Simulation summary

C₁₆H₁₀BrNO₃ [P1̄] by r²SCAN+rVV10 -> number of electrons in occupied 2p states per C atom 2.6, band center ε_2p − E_VBM of occupied C states -5.18 eV, number of electrons in occupied 1s states per H atom 0.7, band center ε_1s − E_VBM of occupied H states -6.24 eV, number of electrons in occupied 2p states per O atom 4.4, band center ε_2p − E_VBM of occupied O states -4.04 eV
BaCaPd2As2 [P-3m1] by r2SCAN -> Vzz(Ba) -7.97 ×10²¹ V/m², ηQ(Ba) 0.00, magnitude of the Ba quadrupole coupling constant 45.5 MHz, highest Ba NQR frequency 22.8 MHz, Vzz(Ca) -0.46 ×10²¹ V/m², ηQ(Ca) 0.00
LaCu₂Sb₂O₄Se₂ [I4/mmm], 121Sb Mössbauer spectroscopy by r²SCAN+rVV10 -> Sb isomer shift relative to InSb -6.14 mm/s, e²qQ for Sb 7.40 mm/s, Vzz(Sb) -16.9 ×10²¹ V/m², ηQ(Sb) 0.00
MnIn₂Ti₂S₆ [C2/m] by r2SCAN -> Mn magnetic moment 4.20 μB, Ti magnetic moment 0.15 μB